optB88-vdW predicts that Bi$_3$Sb in Cm ([100] axis strained uniaxially by +2.25%) (remark: doubtful) has a mean density of states in a window of roughly ±0.2 eV centred on E$_F$ of 0.096 states/eV per atom.
r2SCAN meta-GGA gives Ti$_3$Ta$_2$Pt$_4$Cu in P4mm a mean density of states in a window of roughly ±0.2 eV centred on E$_F$ of 0.892 states/eV per atom.
r2SCAN meta-GGA gives TiPtZn$_2$ in Fm-3m (remark: doubtful) a mean density of states in a window of roughly ±0.2 eV centred on E$_F$ of 0.578 states/eV per atom.
DFT (PBE) gives Pd$_4$GeSi$_3$ in R3 a mean density of states in a window of roughly ±0.2 eV centred on E$_F$ of 0.295 states/eV per atom.